Computed values

rVV10 predicts that BiIn2SbTe6 (Cm) (+6.75% shear strain between [100] and [010]) (remark: doubtful: the k-mesh, or the interpolation on it, may be too coarse) has a DOS within ~0.2 eV of EF of 0.174 states/eV per atom.

DFT (LDA) predicts that C15 V2Ta (#227) has a DOS within ~0.2 eV of EF of 1.536 states/eV per atom.

DFT-PBEsol predicts that WTi2S5Te (P3m1) has a DOS within ~0.2 eV of EF of 0.626 states/eV per atom and a highest spin moment of any atom of 0.000 μB.

r²SCAN+SOC gives ZnAu3 (#123) a DOS within ~0.2 eV of EF of 0.273 states/eV per atom and a mean Fermi speed of 11.18 10⁵ m/s.

WC gives SnInNb6 (#200) (uniaxial [001] strain of +2%) a DOS within ~0.2 eV of EF of 1.444 states/eV per atom.

DFT-r2SCAN predicts that Zr3HfP2 (#107) has a DOS within ~0.2 eV of EF of 0.531 states/eV per atom, an orientationally averaged unscreened plasma frequency of 4.138 eV, an unscreened plasma energy in the basal plane of 4.528 eV, a Drude ħω_p (c-axis component) of 3.219 eV, a direction-averaged ρλ of 14.54 10⁻¹⁶ Ω m² and a basal-plane ρλ of 12.48 10⁻¹⁶ Ω m².

DFT-HSE06 gives BaIrCuZn (R3m) a DOS within ~0.2 eV of EF of 0.383 states/eV per atom and a mean Fermi speed of 5.752 10⁵ m/s.

DFT-r2SCAN gives In2Co (#140) (remark: doubtful) a DOS within ~0.2 eV of EF of 0.650 states/eV per atom, a Hill-averaged shear modulus GH of 53.25 GPa, an isotropic Young's modulus in the Voigt–Reuss–Hill (VRH) scheme of 135.9 GPa, a c11 of 159.3 GPa, a c12 of 65.18 GPa and a c13 of 59.88 GPa.

MS-PBEl predicts that BiMgCu (#12) has a DOS within ~0.2 eV of EF of 0.328 states/eV per atom.

r²SCAN+D3(BJ) gives AlGaTe3 (#155) a DOS within ~0.2 eV of EF of 0.095 states/eV per atom.

PBEsol+SOC gives Fe5Co (Cmmm) a DOS within ~0.2 eV of EF of 0.653 states/eV per atom, a highest spin moment of any atom of 2.525 μB and a maximum absolute local orbital moment of 0.077 μB.

HSE06+D3(BJ) predicts that Zr2S2SeTe (#156) (+1.5% (0001) biaxial strain, out-of-plane dimension fixed) has a DOS within ~0.2 eV of EF of 0.158 states/eV per atom, an energy difference ΔE with respect to the unstrained lattice of 4.974 meV per atom and a direction-averaged in-plane stress σip (positive for tension) of 2.184 GPa.

HISS gives tetragonal yttrium dicarbide (#139) (+1% equibiaxial strain in (001)) a DOS within ~0.2 eV of EF of 0.218 states/eV per atom, a mean Fermi speed of 10.76 10⁵ m/s, an energy difference ΔE with respect to the unstrained lattice of 2.177 meV per atom and a direction-averaged in-plane stress σip (positive for tension) of 2.559 GPa.

BEEF-vdW gives BiVTe (#31) (remark: not the ground state) a DOS within ~0.2 eV of EF of 0.698 states/eV per atom, an electron spin polarization in an energy window around EF of -24.90 % and a highest spin moment of any atom of 1.928 μB.

DFT-PBEsol predicts that CdZr2C (#194) has a DOS within ~0.2 eV of EF of 0.692 states/eV per atom.

DFT-HSE06 predicts that ε-SnCu3 (#59) (strained +4.5% in shear between [010] and [100]) has a DOS within ~0.2 eV of EF of 0.211 states/eV per atom, an energy difference ΔE with respect to the unstrained lattice of 4.617 meV per atom and a shearing stress of 2.260 GPa.